Simulation summary

- tetragonal TbFe₂Ge₂ (No. 139), (102) facet: r2SCAN workfunction 3.80 eV
- monoclinic La₃Si₂O (No. 15), (111) facet: r2SCAN workfunction 2.41 eV
- tetragonal Zr₃Ge₂ (No. 127), (100) facet: r2SCAN workfunction 3.62 eV
- rhombohedral Zr₂Al₄C₅ (No. 166), (0001) facet: r2SCAN workfunction 4.26 eV
- monoclinic IrGeAs (No. 14), (100) facet: r2SCAN workfunction 4.72 eV
- orthorhombic ScZr₂N₃ (No. 71), (103) facet: r2SCAN workfunction 2.01 eV
- monoclinic Ni₃RuSi₂ (No. 11), (100) facet, ISPIN = 1: r2SCAN workfunction 4.29 eV
- MgAl (P4/mmm), (110) surface: r2SCAN workfunction 3.89 eV
- trigonal V₂Mn₃Al (No. 164), (011̄2) facet: r2SCAN workfunction 3.69 eV
- orthorhombic ScHf (No. 51), (001) facet: r2SCAN workfunction 3.35 eV
- tetragonal Ta₄NiAl (No. 124), (211) facet, ISPIN = 1: r2SCAN workfunction 4.43 eV
- orthorhombic La₁₁Ru₄Cd₉ (No. 65), (100) facet: r2SCAN workfunction 2.66 eV
- trigonal ScTi₂N₃ (No. 164), (101̄2) facet: r2SCAN workfunction 2.48 eV
- B2 ScMg, (210) facet: r2SCAN workfunction 3.46 eV
- ScMn2Ga5 (I4/mmm), (116) surface: r2SCAN workfunction 4.09 eV
- tetragonal Sc₅SiTe₄ (No. 87), (001) facet: r2SCAN+rVV10 workfunction 3.42 eV